Calculated properties

Crystal, Space group, Case, Theory, Elastic Debye temperature θ_D [K]
MoN, Pnma, -, SevenNet-0 (machine-learned potential), 604.9
MgZn3Se4, #115, -, BLYP, 266.3
Hf2ZrPd4Ge2Si2, #71, on the lattice of Hf2ZrNi4Ge2Si2, r2SCAN, 462.4
Zr3AlP, Cmcm, -, PBEsol, 324.3
L10 VIr, -, -, PBEsol, 418.4
Mo2NbW5, #65, -, PBEsol, 400.1
Ti3MoGa2, #65, -, r2SCAN, 437.0
PdSiTe, Pca21, -, r2SCAN, 334.2